DFT results

r2SCAN meta-GGA gives orthorhombic PPtSb in Pca21 a density of 10.06 g/cm³ and an atomization energy per atom of 4.45 eV per atom.